Calculated properties

Within r²SCAN, Sm3FeAlS7 (P63) is found to have a bulk modulus of 66 GPa. Y4PtAg3 (Pmm2) was studied in r²SCAN, where its bulk modulus equals 76 GPa. Within r²SCAN+rVV10, SrZn2Sb2 (P-3m1) is found to have a bulk modulus of 50 GPa. Within r²SCAN+rVV10, rubidium tetrathiotungstate (Pnma) is found to have a bulk modulus of 19 GPa. Within r²SCAN, Ba3Cu4Si2 (C2/m) is found to have a bulk modulus of 45 GPa. Within r²SCAN+U, ZnNiAlO4 (C2/c) is found to have a bulk modulus of 199 GPa. ScZr5 (P-62m) was studied in r²SCAN, where its bulk modulus equals 88 GPa. Within r²SCAN+U, CeZrF7 (P21) is found to have a bulk modulus of 46 GPa.